Simulation summary

r2SCAN with HSE06 band edges run on Sr3B6O11F2 (space group P2_1), interstitial hydrogen atom, under the most favorable growth conditions for the defect finished: defect formation energy at the valence band maximum (q = +1) = -1.94 eV, defect formation energy at the valence band maximum (q = -1) = 5.61 eV
r2SCAN+rVV10 with HSE06 band edges run on Sr4BiI5 (space group C2/m), iron dopant on a strontium site, most favourable growth environment for this defect, position 4i, (x, y, z) = (0.5, 0, 0.76) finished: defect formation energy at the valence band maximum (q = 0) = 2.30 eV, defect formation energy at the valence band maximum (q = -1) = 3.61 eV, defect formation energy at the valence band maximum (q = -2) = 6.03 eV
r2SCAN with HSE06 band edges run on zinc silicate (space group I-42d), lithium dopant on a zinc site, under the most favorable growth conditions for the defect (remark: further charges may be stable) finished: defect formation energy at the valence band maximum (q = 0) = 1.89 eV, defect formation energy at the valence band maximum (q = -1) = 3.29 eV
r2SCAN with HSE06 band edges run on La3CuSiS7 (space group P63), Cu on La's site, in the growth that favours it most (remark: further charges may be stable) finished: defect formation energy at the valence band maximum (q = -1) = 3.04 eV, defect formation energy at the valence band maximum (q = -2) = 4.08 eV
r2SCAN with HSE06 band edges run on Be2Si2As3P (space group C2), Nb on Si's site, in the growth that favours it most finished: defect formation energy at the valence band maximum (q = +1) = 2.08 eV, defect formation energy at the valence band maximum (q = 0) = 2.56 eV, defect formation energy at the valence band maximum (q = -1) = 3.80 eV, defect formation energy at the valence band maximum (q = -2) = 6.20 eV
r2SCAN with HSE06 band edges run on antifluorite dimagnesium carbide, silicon dopant on a carbon site, under the most favorable growth conditions for the defect (remark: further charges may be stable) finished: defect formation energy at the valence band maximum (q = 0) = 1.37 eV
r2SCAN+rVV10 with HSE06 band edges run on tin(II) monofluorophosphate (space group P2_1/c), tin interstitial, under the most favorable growth conditions for the defect finished: defect formation energy at the valence band maximum (q = +4) = -2.70 eV, defect formation energy at the valence band maximum (q = +3) = -1.74 eV, defect formation energy at the valence band maximum (q = +2) = -1.61 eV, defect formation energy at the valence band maximum (q = +1) = 1.16 eV, defect formation energy at the valence band maximum (q = 0) = 2.64 eV, defect formation energy at the valence band maximum (q = -1) = 5.59 eV
r2SCAN with HSE06 band edges run on Cu4CdZnSn2S8 (space group P-42m), interstitial H, in the growth that favours it most (remark: further charges may be stable) finished: defect formation energy at the valence band maximum (q = +1) = 0.84 eV, defect formation energy at the valence band maximum (q = -1) = 2.97 eV
r2SCAN+rVV10 with HSE06 band edges run on C28H16Cu2FeN12 (space group P-1), sulfur dopant on a nitrogen site, Wyckoff position 2i (0.2, 0.79, 0.02), chemical potentials set by the decomposition products finished: defect formation energy at the valence band maximum (q = +1) = 2.22 eV, defect formation energy at the valence band maximum (q = 0) = 3.18 eV, defect formation energy at the valence band maximum (q = -1) = 5.72 eV
r2SCAN with HSE06 band edges run on clinopyroxene CaZnGe2O6 (space group C2/c), fluorine dopant on an oxygen site, at (0.14, 0.26, 0.66), Wyckoff 8f, defect E_form minimized over allowed chemical potentials finished: defect formation energy at the valence band maximum (q = +1) = -2.03 eV, defect formation energy at the valence band maximum (q = -1) = 5.41 eV
r2SCAN with HSE06 band edges run on BaMo4O8(PO4)2 (space group I-42m), C on O's site, site 8i at 0.13 0.13 0.59, in the growth that favours it most (remark: further charges may be stable) finished: defect formation energy at the valence band maximum (q = 0) = 3.65 eV, defect formation energy at the valence band maximum (q = -1) = 5.90 eV, defect formation energy at the valence band maximum (q = -2) = 8.97 eV
r2SCAN+rVV10 with HSE06 band edges run on 1T-zirconium(IV) sulfide, tantalum dopant on a zirconium site, under the most favorable growth conditions for the defect (remark: further charges may be stable) finished: defect formation energy at the valence band maximum (q = +1) = -0.75 eV
r2SCAN with HSE06 band edges run on lanthanum oxytelluride (space group I4/mmm), vacancy on the tellurium sublattice, under the most favorable growth conditions for the defect (remark: further charges may be stable) finished: defect formation energy at the valence band maximum (q = +2) = -3.73 eV, defect formation energy at the valence band maximum (q = +1) = -2.11 eV, defect formation energy at the valence band maximum (q = 0) = 0.06 eV
r2SCAN with HSE06 band edges run on La2Ti2SiO9 (space group C2/m), nitrogen dopant on an oxygen site, most favourable growth environment for this defect, position 4i, (x, y, z) = (0.47, 0, 0.81) finished: defect formation energy at the valence band maximum (q = +3) = -2.91 eV, defect formation energy at the valence band maximum (q = +2) = -1.49 eV, defect formation energy at the valence band maximum (q = 0) = 2.41 eV, defect formation energy at the valence band maximum (q = -1) = 4.11 eV
r2SCAN+rVV10 with HSE06 band edges run on MgSn5Te6 (space group C2/m), vacancy on the tellurium sublattice, Wyckoff site 8j, x = 0.24, y = 0.16, z = 0.24, optimal growth conditions for forming the defect finished: defect formation energy at the valence band maximum (q = +2) = 1.48 eV
r2SCAN+rVV10 with HSE06 band edges run on CdI2-type tin(IV) selenide, aluminum dopant on a tin site, under the most favorable growth conditions for the defect finished: defect formation energy at the valence band maximum (q = +1) = 0.52 eV, defect formation energy at the valence band maximum (q = 0) = 0.90 eV, defect formation energy at the valence band maximum (q = -1) = 1.28 eV